When a neutral missing phosphorus atom (site 2 of 8) in Al4GaIn3P8 in #6 (supercell size: 32 atoms, reference: pure elements) is calculated with PBEsol (remark: doubtful), the ΔE_f is 3.54 eV. We ran r2SCAN on a neutral missing strontium atom in Ga2Mg6Sr in #123 (supercell size: 36 atoms, reference: pure elements) and found that its ΔE_f is 3.31 eV. We ran rVV10 on a neutral missing gallium atom (site 3 of 4) in Ga4Se3S in #26 (supercell size: 32 atoms, reference: pure elements) and found that its ΔE_f is 2.34 eV. When a neutral tantalum-on-molybdenum antisite defect (next to 8 Mo) in Mo5Ta3 in #123 (32-site supercell, μ_Ta at the Ta-rich limit) is calculated with HSE06 (remark: doubtful: it includes the strain energy of another functional's geometry), the ΔE_f is -0.52 eV. When a neutral cadmium-on-ytterbium antisite defect (14-fold site) in CdCu2Yb5 in #140 (supercell size: 32 atoms, reference: pure elements) is calculated with N12 (remark: doubtful: it includes the strain energy of another functional's geometry), the ΔE_f is -0.21 eV. When a neutral sulfur-on-palladium antisite defect in SnPdS in #198 (supercell size: 24 atoms, reference: pure elements) is calculated with r2SCAN, the ΔE_f is 1.06 eV. When a neutral titanium-on-aluminum antisite defect in Al3Co2Ti3 in #189 (supercell size: 24 atoms, reference: pure elements) is calculated with r2SCAN, the ΔE_f is 1.56 eV. When a neutral silver-on-gold antisite defect (13-fold site) in AlAg3Au4 in #123 (supercell size: 32 atoms, reference: pure elements) is calculated with MS1 (remark: doubtful: it includes the strain energy of another functional's geometry), the ΔE_f is 0.36 eV. We ran SevenNet-0 (machine-learned potential) on a neutral Ca-on-Sr antisite in SrCaIr2Si2 in P4mm (24-atom cell, from the pure elements) and found that its ΔE_f is -0.22 eV. When a neutral Ag vacancy in Ag2CrGaO4 in C2/m (32-atom cell, from the pure elements) is calculated with LDA (remark: doubtful: it includes the strain energy of another functional's geometry), the ΔE_f is 1.05 eV. When a neutral Tl interstitial in TlGe3SbTe5 in Cm (30-atom cell, from the pure elements) is calculated with LDA (remark: doubtful: it includes the strain energy of another functional's geometry), the ΔE_f is 0.28 eV. We ran PBEsol on a neutral missing tellurium atom (site 2 of 3) in Zn2Mg2STe3 in #6 (supercell size: 32 atoms, reference: pure elements) and found that its ΔE_f is 2.90 eV. We ran r2SCAN on a neutral native boron interstitial in InB3N4 in #156 (supercell size: 32 atoms, reference: pure elements) and found that its ΔE_f is 0.58 eV. We ran r²SCAN+SOC on a neutral ruthenium-on-tantalum antisite defect in Rh2RuTa in #123 (supercell size: 32 atoms, reference: pure elements) (remark: doubtful: it includes the strain energy of another functional's geometry) and found that its ΔE_f is 2.52 eV. We ran PBEsol on a neutral missing gallium atom (site 2 of 3) in Ga5InSb6 in #146 (supercell size: 24 atoms, reference: pure elements) and found that its ΔE_f is 1.79 eV. When a neutral missing chlorine atom in MoCs2Cl4I2 in #139 (supercell size: 36 atoms, reference: pure elements) is calculated with PET-OMat-S (machine-learned potential), the ΔE_f is 1.70 eV.